At the GGA-PBE level, rock salt YO shows an energy of formation of -2.79 eV per atom.

At the optB88-vdW level, HfTaW2O8 [P-1] shows an energy of formation of -2.70 eV per atom.

At the r²SCAN level, a neutral S monovacancy in Cd2SSe [R-3m] (28-atom cell, from the pure elements) shows a defect formation energy of 2.65 eV.

At the GGA-PBEsol level, Co2Ni2Cu [R-3m] shows a calculated band gap of 0.00 eV.

According to WC, a (010) film of CoFe (about 12 Å thick ({110} on the underlying cubic axes)) has a density of states within about 0.2 eV of the Fermi level of 0.960 states/eV per atom, a spin polarisation near the Fermi level of -61.19 % and a largest spin moment on one atom of 2.754 μB.

At the HSE06 level, the (10-10) face of PbSnS2 [R-3m] (7.3 Å film) shows an electron affinity of 4.07 eV.

According to rev-vdW-DF2, YSc2In2N5 [C2/m] has a calculated band gap of 1.39 eV.

At the PBE+D3(BJ) level, In3Ga3AsP5 [Cm] shows a hole mass (harmonic mean over directions) of 0.133 m_e.

According to GLLB-SC, WSeTe [P-3m1] has a mean electron mass of 0.73 electron masses.

At the GGA-PBE level, the (11-20) face of SrAlGe [P-6m2] (4.3 Å film) shows a work function of 3.42 eV.

According to vdW-DF2, Nb replacing Zr in Hf2ZrBC2 [P3m1] (1 in 4) (remark: doubtful: it includes the strain energy of another functional's geometry) has a substitution energy of 0.15 eV.

At the MACE-MPA-0+D3(BJ) (machine-learned potential) level, Cl replacing S (site 1 of 4) in CdZn2S2Te [P3m1] (1 in 12) shows a substitution energy of 0.25 eV.

According to revPBE, the (11-20) surface of Ga2PAs [P3m1] (7.8 Å film) has an electron affinity of 3.69 eV.

According to GGA-PBEsol, Cd3SeS2 [Imm2] has a volume of 25.8 Å³ per atom.

According to GGA-PBEsol, the (100) face of CaMnSi [P4/nmm] (3.9 Å film) has a net moment of 1.04 μB per atom.

According to GGA-PBE, a neutral As-on-Sb antisite in Ga3As2Sb [Cm] (30-atom cell, from the pure elements) has a defect formation energy of -0.38 eV.

According to GGA-PBEsol, the (10-10) face of hcp Y (9.3 Å film) has a density of states within about 0.2 eV of the Fermi level of 1.984 states/eV per atom.

According to GGA-PBE, the (100) face of tetragonal BaNi2As2 (6.2 Å film) has a mean distance to the nearest neighbour of 2.526 Å, a distance between the film's outermost nuclei of 4.647 Å and a shortest distance between two atoms of 2.274 Å.

At the LDA level, the (010) face of Bi3SbSeTe5 [Cm] (6.5 Å film) (remark: doubtful: the cells may differ in a second way, such as a distortion that only some of them made, so their differences needn't come from the stated change) shows an ionization potential of 4.84 eV.

According to LDA, the (100) face of alpha-TiPt (13.7 Å film) (remark: doubtful: it includes the strain energy of another functional's geometry) has a surface energy of 2.21 J/m².

According to GGA-PBEsol, Al replacing Zn in InGaZnO4 [R3m] (1 in 4) has a substitution energy of -2.88 eV.

At the GGA-PBEsol level, NiAs2 [C2/c] (remark: doubtful: the gap is so narrow that the bands may be inverted) shows a hole mass (harmonic mean over directions) of 0.494 m_e.

At the r²SCAN+D3(BJ) level, Sn substituting for Ti in ZrTiSe3Te [Pm] (1 in 4) shows a density of states within about 0.4 eV of the Fermi level of 0.246 states/eV per atom.

According to GGA-PBEsol, MgZnO2 [P-4m2] has a shear modulus (Hill average) of 42.25 GPa and a Young's modulus (Hill average) of 114.6 GPa.